WC predicts that Al4 Ga1 P5 [I-4m2] (with the lattice vectors of GaAl4As5) has a theoretical energy band gap of 1.63 eV.